First-principles data

We ran rev-vdW-DF2 on a neutral N vacancy (next to 4 Nb and 2 Ta) in TaNb3N4 (space group Amm2) (24-atom cell) and found that its calculated gap between filled and empty levels is 0.000 eV.